formula & system & theory & result \\
\hline
gaseous SnH3(CF3)⁻ & doublet, anion of: trihydrido(trifluoromethyl)tin & ωB97X-D3(BJ) & shortest central atom–ligand distance d(Sn–H) 1.746 Å; maximum Sn–H distance (central atom to ligand) 1.849 Å; tin–carbon distance 2.420 Å; θ$_{min}$(C–Sn–H) 91 degrees; widest C–Sn–H angle 167 degrees; smallest H–Sn–H bond angle 97 degrees \\
gaseous SnH3(NH2) & name: amidotrihydridotin & ωB97X-D3(BJ) & shortest central atom–ligand distance d(Sn–H) 1.699 Å; maximum Sn–H distance (central atom to ligand) 1.711 Å; tin–nitrogen distance 2.027 Å; smallest H–Sn–H bond angle 110 degrees; widest H–Sn–H angle 112 degrees; θ$_{min}$(H–Sn–N) 106 degrees \\
gaseous SnH2(NHMe2)⁻ & doublet, in loosely held pieces, anion of: (dimethylamine)dihydridotin & ωB97X-D3(BJ) & shortest Sn–H interatomic distance 1.803 Å; tin–nitrogen distance 4.125 Å \\
gaseous SnH3Cl⁻ & doublet, anion of: chlorotrihydridotin & ωB97X-D3(BJ) & shortest central atom–ligand distance d(Sn–H) 1.738 Å; maximum Sn–H distance (central atom to ligand) 1.819 Å; tin–chlorine distance 2.691 Å; θ$_{min}$(Cl–Sn–H) 94 degrees; widest Cl–Sn–H angle 159 degrees; smallest H–Sn–H bond angle 99 degrees \\